Computed values

Tb(SO4)F·H2O (P21/c) by r2SCAN -> average frequency weighted by the Tb partial VDOS 133 cm^-1, average frequency weighted by the H partial VDOS 1669 cm^-1, average frequency weighted by the S partial VDOS 697 cm^-1, average frequency weighted by the O partial VDOS 498 cm^-1, average frequency weighted by the F partial VDOS 291 cm^-1
alpha-manganese tetrafluoride, at 300 K by r²SCAN+U -> median free path of the heat carriers 24 nm, median speed of heat-carrying phonons 2.2 km s⁻¹, median heat-carrier lifetime 8.8 ps
O12 P3 Ti1 V1 (R3c) by r2SCAN -> frequency of the strongest IR mode 868 cm^-1, intensity of the strongest IR band 7137 km/mol, total IR intensity 37454 km/mol, highest polar longitudinal optical phonon frequency 1266 cm^-1
Heusler Ni2ZrIn (Fm-3m) by r2SCAN -> superconducting energy gap 0.42 meV, relative variation of the superconducting energy gap Δ 55 %, λ_L 61 nm, SC coherence length (ξ) 110 nm, phonon-enhanced Sommerfeld coefficient 12 mJ/(K² mol of formula units), total DOS at the Fermi level (both spins) 0.79 per eV per atom